crystal & system & method & remark & O Bader charge (ground state) [e] & Bader charge of O with the core hole (hole charge included) [e] & adsorbate's uptake of Bader electrons in response to core ionisation (overstates the charge transfer) \\
\hline
dehydrated amorphous SiO2 surface exposing strained silicon atoms and bearing 1.4 free OH groups per square nanometer & O atom (bonded to S, and to Si of the surface) of intact adsorbed MeSO3H, adsorbate coverage of 0.69 per nm² & r2SCAN on r2SCAN+rVV10 geometries & one small patch, and a learned potential made the glass; the surface is metastable, as it has a lower form; at best metastable, as a reacted form is lower & -1.42 & -0.81 & 0.14 \\